Within DFT-HSE06, ZnAuIr (P4/nmm, No. 129) is found to have a theoretical band gap of 0.00 eV.
Within DFT-r2SCAN, BiZr5P2 (I4/mcm, No. 140) is found to have a theoretical band gap of 0.00 eV.
Within DFT-r2SCAN, LaRh2ZnSi (P4/nmm) is found to have a theoretical band gap of 0.00 eV.
Within DFT-HSE06, C8H8CuN10O4 (P21/c) is found to have a theoretical band gap of 3.50 eV.